First-principles data

According to GGA-PBEsol, Ti_Ga in cubic gallium monophosphide (in the q = +1 charge state) (remark: from a small supercell, whose images affect the defect strongly) has a distance between Ti and its 4 nearest P neighbours of 2.38 Å and a radial force constant kr between Ti and each of its 4 nearest P neighbours of 8.1 eV/Å².